Calculated properties

a single Zr adatom on Ir(100)
functional: PBEsol
remark: the same calculation in r2SCAN+rVV10 missed its lab check on metal adatoms
E<sub>ad</sub>, free-atom reference (negative for exothermic adsorption): -9.250 eV

a single W adatom on Cu(110) under 3% of biaxial tension
functional: PBEsol
remark: the same calculation in r2SCAN+rVV10 missed its lab check on metal adatoms; the adatom is metastable, as it's lower once it enters or rearranges the surface; functionals disagree on its spin
E<sub>ad</sub>, free-atom reference (negative for exothermic adsorption): -4.892 eV